Compound, Case, Method, Remark, Intrinsic-atomic-orbital (IAO) charge of Ti (ground state) [e]
amorphous HfO2 on amorphous SiO2, added Ti atom (bonded to 6 O at 1.88 to 2.39 Å; at the interface) at Ti on Hf's site (charge -1; spin moment 1 μB; at the interface) in a stack, HSE06, one small model of the interface; includes a wider rearrangement of the stack, 1.44